Co$_{2}$PtNi (space group Amm2, #38) was studied in PBEsol, where its maximum local spin moment equals 1.894 Bohr magnetons.
Li$_{2}$InNiF$_{8}$ (space group Cmmm, #65) (at 9 GPa) was studied in LDA+U, where its maximum local spin moment equals 2.295 Bohr magnetons.
Within LDA, Mn$_{2}$NiZnC (space group P4/mmm, #123) (spins up-up-down) is found to have a maximum local spin moment of 1.825 Bohr magnetons and an energy difference ΔE with respect to the FM-initialised solution of 16.28 meV per Mn atom.
cubic K$_{2}$ReCl$_{6}$ (+1.5% uniaxial strain along [001]) was studied in TASK (remark: not the ground state), where its maximum local spin moment equals 2.468 Bohr magnetons. As measured, unstrained K2ReCl6 (Fm-3m) has an ordered moment of 2.6 μB (for Re, neutron diffraction).
MnSbS$_{2}$Br (space group C2/m, #12) was studied in LDA, where its maximum local spin moment equals 4.648 Bohr magnetons.
Within HSE06, CuAgBiF8 (space group Cm) (-2.25% uniaxial strain along [100]) is found to have a maximum local spin moment of 0.810 Bohr magnetons.
Within mBEEF, Cr$_{3}$Rh$_{13}$ (space group Amm2, #38) (at 4 GPa) (remark: doubtful) is found to have a maximum local spin moment of 2.604 Bohr magnetons.
Within r2SCAN, CrHfF6 (space group I4/mmm) (at 6 GPa) is found to have a maximum local spin moment of 3.068 Bohr magnetons.
Within LDA, C$_{12}$H$_{10}$CuN$_{12}$ (space group P$\bar{1}$, #2) is found to have a maximum local spin moment of 0.550 Bohr magnetons.
CdFeC2O6 (space group R-3) was studied in BEEF-vdW, where its maximum local spin moment equals 3.623 Bohr magnetons.
HoKSe2 (space group R-3m) (on the lattice of HoTlSe2) was studied in HSE06, where its maximum local spin moment equals 4.006 Bohr magnetons.
Ti$_{3}$VS$_{3}$Se$_{5}$ (space group P3m1, #156) (+1.5% uniaxial strain along [1-100]) was studied in HSE06+D3(BJ), where its maximum local spin moment equals 1.264 Bohr magnetons.
Cu$_{2}$Cr$_{3}$SbSe$_{8}$ (space group R$\bar{3}$m, #166) (spins up-up-down) was studied in OFR2, where its maximum local spin moment equals 2.850 Bohr magnetons and its ΔE relative to the FM-initialised state equals 34.09 meV per Cr atom.
Ti$_{2}$VSSe$_{5}$ (space group P3m1, #156) (+1.5% shear strain between [11-20] and [1-100]) was studied in HSE06+D3(BJ), where its maximum local spin moment equals 1.487 Bohr magnetons.
CsRbVF$_{2}$Br$_{4}$ (space group I$\bar{4}$m2, #119) was studied in MS2, where its maximum local spin moment equals 0.947 Bohr magnetons.
Within r2SCAN+rVV10, MnCoF$_{6}$ (space group R$\bar{3}$, #148) is found to have a maximum local spin moment of 2.762 Bohr magnetons.
Rb2AgCrI6 (space group P-3m1) (spins alternating (10-11) planes) was studied in HSE06, where its maximum local spin moment equals 3.257 Bohr magnetons.
Cs2NaFeBr6 (space group Fm-3m) was studied in PBEsol+SOC (remark: not the ground state), where its maximum local spin moment equals 3.762 Bohr magnetons and its magnitude of the largest atomic orbital magnetic moment equals 0.068 Bohr magnetons.
Rb$_{2}$CoF$_{4}$ (space group I4/mmm, #139) (spins alternating (110) planes) was studied in r2SCAN, where its maximum local spin moment equals 2.701 Bohr magnetons.
Within PBEsol+SOC, Na$_{2}$MnS$_{2}$ (space group Ibam, #72) (remark: not the ground state) is found to have a maximum local spin moment of 4.134 Bohr magnetons and a magnitude of the largest atomic orbital magnetic moment of 0.003 Bohr magnetons.
BiVCl6 (space group R-3) (+1% uniaxial strain along [0001]) was studied in HSEsol, where its maximum local spin moment equals 1.878 Bohr magnetons.
CsCl-type PuS was studied in HSEsol, where its maximum local spin moment equals 5.660 Bohr magnetons.
Within PBEsol, Ti$_{3}$VO$_{8}$ (space group Pm, #6) is found to have a maximum local spin moment of 0.863 Bohr magnetons.
Within PBEsol, MnNiGe (space group P6$_{3}$/mmc, #194) (spins up-down-up-down) is found to have a maximum local spin moment of 2.782 Bohr magnetons, an energy difference ΔE with respect to the FM-initialised solution of 103.1 meV per Mn atom and a D(E) averaged from about 0.4 eV below to about 0.4 eV above E$_{F}$ of 0.873 states/eV per atom.